DFT results

formula, space group, method, remark, ΔE_mix vs. Pm K3NaAu2As2 and Pm Cs3NaAu2As2 [meV/atom]
Cs2KNaAu2As2, Pm, SevenNet-l3i5 (machine-learned potential), doubtful: the cell and its end members may not have kept one structure, 19.71